DFT results

We ran r²SCAN on the (0001) surface of Ba3FeTa2O9 (space group P-3m1) (remark: may be polar) and found that its surface energy γ is 1.4 J/m².

When Sc2S (space group R-3m) is calculated with G₀W₀@r2SCAN, the hot-electron lifetime at 2 eV (G0W0) is 2.92 fs, the λ_IMFP of electrons at an energy of 2 eV (G0W0) is 1.0 nm, the λ_IMFP of electrons at an energy of 5 eV (G0W0) is 0.4 nm, the hot-hole lifetime at 2 eV (G0W0) is 2.0 fs and the inelastic mean free path (IMFP) of 2 eV holes from G₀W₀ is 0.7 nm.